HSE06 ΔSCF on r2SCAN+rVV10 geometries run on SiO2(101) (α-cristobalite, single SiOH: 4.9 nm⁻²), O atom (in C4H10AlO4; bonded to O and C; accepting an H bond from O) of the adsorbed product of the step O-AlMe(OiPr)* + O3 → O-Al(OiPr)(CH2-OOOH)* (earlier: AlMe2(OiPr) monomer binds at O-H and loses Me as CH4), adsorbed at an areal density of 0.61/nm² (remark: its lab check passed, but had no case like this; the product may have lower forms) finished: binding energy Eb of the oxygen 1s level with respect to the vacuum level of the surface without adsorbates (calibrated to one measured line) = 540.05 eV, O 1s relative binding energy (substrate line set to zero) = 2.10 eV